{"compound": "amorphous In-Ga-Zn oxide (In:Ga:Zn = 5:1:3)", "system": "O atom (bonded to 3 In and 1 Zn at 2.01 to 2.25 Å), defect-free, quenched sample 1", "method": "HSE06 on r²SCAN geometries", "remark": "such values missed their lab check; a learned potential made the glass; the sign means little, as η is near 1", "electric quadrupole coupling constant C_Q of the O-17 nucleus [MHz]": 1.83}
{"compound": "a-InGaZnO4 at a low density of 5.24 g/cm³", "system": "O atom (bonded to 1 In and 2 Zn; to 1 In, 2 Ga and 1 Zn without the defect; 2.73 Å from the defect) at an O vacancy (charge 0; the missing O was bonded to 2 In and 2 Zn; nearest metals In at 1.8 Å, In at 2.2 Å, Zn at 2.5 Å and Zn at 2.6 Å)", "method": "r2SCAN meta-GGA", "remark": "such values missed their lab check; a learned potential made the glass", "electric quadrupole coupling constant C_Q of the O-17 nucleus [MHz]": 4.48, "electric-field-gradient (EFG) asymmetry η": 0.24}